* chalcopyrite CdSiP₂, +0.5% strain applied along the [100] axis: r2SCAN+D3(BJ) energy difference ΔE with respect to the unstrained lattice 0.136 meV/atom, longitudinal stress in uniaxial tension (+) or compression (−) 0.417 GPa
* Cd4PbS4Se (R3m): SG4 mean atomic volume 27 Å³/atom
* monoclinic Hg₂Te₂Se₃S (Cm), biaxially strained by +0.75% in the (001) plane: CAM-B3LYP+SOC calculated band gap 3.4 eV
* tetragonal Zn₄W₂Ti₅Zr (I4/mmm): r2SCAN+D3(BJ) DOS within ~0.4 eV of EF 0.818 states/eV per atom
* RuCu (P4/mmm): PBEsol density ρ 10.91 g/cm³, mean nearest-neighbour (NN) spacing 2.536 Å, lattice parameter a 2.536 Å, c-axis length 3.897 Å, ⟨d⟩ from the Cu site to its 12 NNs 2.611 Å
* tetragonal Ta₂BaO₆ (P4/mmm), using the SrTa₂O₆ cell parameters: SOGGA min. optical phonon freq. at Γ (imag. as negative) 72.59 cm-1
* tetragonal Ga₃RuFe₂ (P4/mmm): PBEsol calculated band gap 0.0 eV
* trigonal Zn₂AgNi₂Ca (P-3m1): RPA@r2SCAN enthalpy of formation -0.1 eV per atom
* tetragonal GaZn₂SrGe (I4mm): MS-PBEl mean atomic volume 20 Å³/atom
* trigonal Al₃Ga₃P₂Sb₄ (P3m1), +0.75% strain applied along the [11-20] axis: PET-OMat-S (machine-learned potential) energy difference ΔE with respect to the unstrained lattice 0.311 meV/atom, longitudinal stress in uniaxial tension (+) or compression (−) 0.536 GPa
* orthorhombic InTiHf₃ (Imm2), +1% strain applied along the [100] axis: HSE06 DOS within ~0.2 eV of EF 0.595 states/eV per atom, energy difference ΔE with respect to the unstrained lattice 0.655 meV/atom, longitudinal stress in uniaxial tension (+) or compression (−) 0.977 GPa
* fluorite-type CoSi₂ (Fm-3m): HSE06 enthalpy of formation -0.3 eV per atom; vs measured: formation enthalpy -103 kJ/mol
* trigonal Ga₂Zn₂GdSr (P-3m1): PET-OMat-S (machine-learned potential) arithmetic mean of the Voigt and Reuss shear moduli 31.66 GPa, VRH-averaged elastic modulus E 77.53 GPa, second-order elastic constant C11 115.8 GPa, second-order elastic constant C12 21.47 GPa, second-order elastic constant C13 25.49 GPa, second-order elastic constant C33 61.44 GPa
* hexagonal VNbTaN₃ (P-6): r2SCAN DOS within ~0.2 eV of EF 0.228 states/eV per atom, ħω_p (directional average) 2.703 eV, Drude plasma frequency for light polarized in the basal plane 2.775 eV, intraband plasma frequency ωp (E ∥ c) 2.553 eV, direction-averaged ρλ 30.17 10⁻¹⁶ Ω m², basal-plane ρλ 27.99 10⁻¹⁶ Ω m²
* hexagonal Mg₃BN₃, under 12 GPa: SCAN0 calculated min. direct gap 3.647 eV
* tetragonal GaNiAu₂ (P4/mmm): PBEsol Debye temperature from elastic constants 212.7 K
* triclinic InScZnSSe₃ (P1): HSE06 enthalpy of formation -1.1 eV per atom
* BaMgGaSn2 (I-4m2): PBEsol min. optical phonon freq. at Γ (imag. as negative) 42.22 cm-1, phonon-limited in-plane resistivity ρab at 300 K 81.97 uOhm cm, phonon resistivity ρph parallel to c at T = 300 K 32.71 uOhm cm, EPC constant λ 0.772, 300 K electron mean free path 3.869 nm
* tetragonal LiRbCl₂ (P4/nmm): LDA mean atomic volume 24 Å³/atom
* orthorhombic SnYLa₅SiC₂ (Immm): PBEsol aggregate shear-wave velocity VS 2.699 km/s, Debye temperature from elastic constants 301.2 K
* rhombohedral Sb₆WO₁₂ (R-3): r2SCAN+D3(BJ) static dielectric constant 18
* tetragonal K₂Fr₂OI₂ (I4/mmm): HSE06 calculated min. direct gap 2.330 eV
* stannite SnHgCu₂S₄: r2SCAN mean atomic volume 21 Å³/atom
* Hf2Co (P-3m1): r2SCAN (remark: doubtful) DOS within ~0.2 eV of EF 0.746 states/eV per atom